DFT results

Compound & Symmetry & System & Theory & Remark & Ballistic conductance (Fermi level shifted by -0.2 eV) [G₀] & Ballistic conductance (Fermi level shifted by -0.1 eV) [G₀] & Ballistic conductance (Fermi level shifted by +0.1 eV) [G₀] & Ballistic conductance (Fermi level shifted by +0.2 eV) [G₀] \\
\hline
cubic cobalt monosilicide & P2$_1$3, No. 198 & isolated [111] wire in vacuum, 0.42 nm in diameter,, 10 atoms per repeat, as Co5Si5, 300 K, current along the wire & r²SCAN & not checked against measurements; partly reconstructed from the ideal cut; a lower magnetic state may have been missed; magnetic here, unlike the bulk, perhaps spuriously & 1.28 & 1.03 & 0.518 & 0.750 \\
hexagonal molybdenum phosphide & P-6m2, No. 187 & isolated [0001] wire in vacuum, 0.48 nm in diameter,, 4 atoms per repeat, as Mo2P2, 300 K, current along the wire & r²SCAN & not checked against measurements; partly reconstructed from the ideal cut & 0.131 & 0.0029 & 0.0014 & 0.0656 \\